PET-MAD-S 1.6 (machine-learned potential) gives BiSr₃Ba₃Sb₂Cl₃ (Cm, no. 8) a transverse acoustic velocity v_T in polycrystalline form of 1.558 km/s and a θ_D from the mean sound velocity of 153.8 K. vdW-DF-C09 predicts that a (11-20) film of TaNi2P2 (about 15 Å thick (on the ordered crystal's own axes), with Ru for the outermost Ni) has a density of electronic states g(E) within roughly 0.2 eV on either side of the Fermi level of 0.585 states/eV per atom. r2SCAN gives the (110) face of ScNaCs₂H₆ (Fm3̄m, no. 225) (t_film = 12.5 Å) an ionisation energy of 5.11 eV. HSE06 gives a substitutional Si impurity at the B site (Si_B) (site 2 of 2) in AlB₂N₃ (P4̄m2, no. 115) (Si doping level: 12.5%) a calculated largest gap near E_F of 3.511 eV and a calculated electronic gap between occupied and empty levels of 0.000 eV. PBEsol predicts that the (100) face of Ni₂Co₃O₈ (C2/m, no. 12) (t_film = 13.3 Å) has a net magnetic moment μ of 0.18 μB/atom. PBEsol gives a neutral vacant Sn site (Va_Sn) (next to 4 Au and 2 Cu) in Sn₆InCu₃Au₂ (Cm, no. 8) (periodic cell with 36 atoms) a density of electronic states g(E) within roughly 0.4 eV on either side of the Fermi level of 0.365 states/eV per atom. MACE-MPA-0+D3(BJ) (machine-learned potential) predicts that a neutral vacant O site (Va_O) (site 5 of 5) in AgSe₂O₅ (P1̄, no. 2) (32-atom host supercell, chemical potentials taken from the elemental phases) (remark: doubtful: it relaxed to a cell whose proportions differ from the given one's by over 8%) has a defect formation enthalpy ΔH_f of 1.59 eV. r2SCAN+SOC predicts that a substitutional Ru impurity at the In site (Ru_In) in rock salt InSe (Fm3̄m, no. 225) (1/16 substitution) has a density of electronic states g(E) within roughly 0.4 eV on either side of the Fermi level of 0.373 states/eV per atom. PBEsol predicts that Co₅IrFe₂ (I4/mmm, no. 139) has a density of electronic states g(E) within roughly 0.4 eV on either side of the Fermi level of 1.024 states/eV per atom, a degree of spin polarisation around E_F of -55.57 % and a largest single-site spin moment (m_max) of 2.739 Bohr magnetons. LAK predicts that Pd₄Zr₆TiHf (I4mm, no. 107) (remark: doubtful: it includes the strain energy of another functional's geometry) has a ΔH_mix relative to HfZr₃Pd₂ (P4mm) and TiZr₃Pd₂ (P4mm) of 3.223 meV per atom. HSE06 predicts that the (11-20) surface of Ga2AlBAs4 (R3m) (9.6 Å film) has a calculated smallest valence-to-conduction band gap at the same k-point of 1.487 eV. r2SCAN predicts that the (112̄0) face of VHf₂CN₂ (P3m1, no. 156) (t_film = 4.7 Å) has a nearest-neighbor distance averaged over all atoms of 2.045 Å, a film thickness (nucleus to nucleus) of 3.109 Å and a shortest interatomic distance d_min of 1.908 Å. HSE06 predicts that the (010) face of Sc₆Sb₃AsSe₂ (C2/m, no. 12) (t_film = 17.7 Å) has a calculated band gap of 0.00 eV. r2SCAN gives In₂Ag₃AuNi₆ (P3m1, no. 156) an average volume per atom of 15.7 Å³ per atom. r2SCAN gives a substitutional Ca impurity at the Mg site (Ca_Mg) in SnMnMg (P4/nmm, no. 129) (1/8 substitution) a lattice parameter a of 4.343 Å, a c-axis length of 6.942 Å, an avg. dopant–NN distance (9 neighbors) of 3.199 Å and a relative change in volume per atom of 2.901 %. optB86b-vdW predicts that a substitutional Te impurity at the Se site (Te_Se) in AuCo₂Se₄ (I4₁/amd, no. 141) (1/16 substitution) (remark: doubtful: it includes the strain energy of another functional's geometry) has a substitutional energy of 0.27 eV. LDA gives Ir₃Ru₃Zr₂HfSc₃ (Imm2, no. 44) (remark: doubtful: it includes the strain energy of another functional's geometry) a ΔH_mix relative to ScZrRuIr (F4̄3m) and ScHfRuIr (F4̄3m) of 0.466 meV per atom. r2SCAN predicts that the (100) surface of Sr3BiS4 (I4/mmm) (9.0 Å film) has a nearest-neighbor distance averaged over all atoms of 2.928 Å, a film thickness (nucleus to nucleus) of 6.036 Å and a shortest interatomic distance d_min of 2.891 Å. r2SCAN+SOC predicts that GaInNSb (Pmn2₁, no. 31) has an E_f of 0.00 eV per atom. MACE-MPA-0 (machine-learned potential) predicts that the (101) face of Mo₂Ta₅ (I4/mmm, no. 139) (t_film = 9.6 Å) has a surface formation energy of 2.88 J/m^2. PBEsol predicts that B1 YSe has a density of electronic states g(E) within roughly 0.4 eV on either side of the Fermi level of 0.494 states/eV per atom. PBEsol predicts that the (100) face of VTi₂Ge₂ (P4/mbm, no. 127) (t_film = 9.8 Å) has a surface formation energy of 2.52 J/m^2. HSE06 predicts that ZnPt₄Ir₂La₂ (C2/m, no. 12) (remark: doubtful: it includes the strain energy of another functional's geometry) has an E_f of -0.74 eV per atom. r2SCAN gives Mo₂WTa (Imm2, no. 44) a density of electronic states g(E) within roughly 0.4 eV on either side of the Fermi level of 0.438 states/eV per atom. r2SCAN+SOC gives a neutral Sc vacancy (site 5 of 6) in Sc6InAlN8 (Cm) (32-atom cell, from the pure elements) (remark: doubtful: it includes the strain energy of another functional's geometry) a defect formation enthalpy ΔH_f of 10.11 eV. r2SCAN gives a substitutional Y impurity at the Sc site (Y_Sc) in CuPt₃Sc₃Ge₂ (P31m, no. 157) (1/9 substitution) a substitutional energy of 0.03 eV. HSE06 predicts that a neutral vacant N site (Va_N) (next to 1 Si) in SnMg₂SiN₄ (P222₁, no. 17) (periodic cell with 32 atoms) has a maximum host-atom displacement of 0.303 Å. HSEsol predicts that the (110) face of Al₂CuPd₂Y₃Mg (Amm2, no. 38) (t_film = 3.8 Å) (remark: doubtful: it includes the strain energy of another functional's geometry) has a surface formation energy of 1.47 J/m^2. TM gives a sheet of HfSTe (P3m1) (3 layers) a density of electronic states g(E) within roughly 0.2 eV on either side of the Fermi level of 0.191 states/eV per atom. PBEsol gives AlGa₂InO₆ (C2/c, no. 15) a bulk elastic modulus of 172 GPa. OFR2 gives TaW2Mo5 (I4/mmm) a density of electronic states g(E) within roughly 0.4 eV on either side of the Fermi level of 0.490 states/eV per atom. LDA gives a neutral vacant O site (Va_O) (next to 2 Zr) in TaZr₂Ba₃O₉ (P3̄m1, no. 164) (30-atom host supercell, chemical potentials taken from the elemental phases) (remark: doubtful: it includes the strain energy of another functional's geometry) a defect formation enthalpy ΔH_f of 7.26 eV.